Calculations on Ag3Co(CN)6 (P-31m) with DFT-r2SCAN yield a r2SCAN gap without SOC of 3.49 eV.
With DFT-r2SCAN, we obtain for triclinic C16H10O10Zn2 (P-1) a r2SCAN gap without SOC of 2.87 eV.
Calculations on hexagonal Mg3MnH7 (P63/mmc) with DFT-r2SCAN yield a r2SCAN gap without SOC of 2.10 eV.
With DFT-r2SCAN, we obtain for rhombohedral YAg(SeO4)2 (R-3) a r2SCAN gap without SOC of 3.39 eV.
With DFT-r2SCAN, we obtain for triclinic C20H20Cl2N2O4 (P-1) a r2SCAN gap without SOC of 1.87 eV.
Calculations on rhombohedral RbNa3Be4Cl12 (R32) with DFT-r2SCAN yield a r2SCAN gap without SOC of 6.23 eV.
Calculations on orthorhombic Ba3Y2MoO9 (Immm) with DFT-r2SCAN yield a r2SCAN gap without SOC of 1.71 eV.
With DFT-r2SCAN, we obtain for LiAgO (I4/mmm) a r2SCAN gap without SOC of 1.49 eV.
Calculations on hexagonal Na3Sr3SbAs2 (P-62m) with DFT-r2SCAN yield a r2SCAN gap without SOC of 1.34 eV.
With DFT-r2SCAN, we obtain for rhombohedral GaSbO3 (R-3) a r2SCAN gap without SOC of 3.36 eV.
Calculations on Tl2ZnSiTe4 (I-42m) with DFT-r2SCAN yield a r2SCAN gap without SOC of 0.78 eV.
With DFT-r2SCAN, we obtain for orthorhombic LiCdPO4 (Pna21) a r2SCAN gap without SOC of 4.07 eV.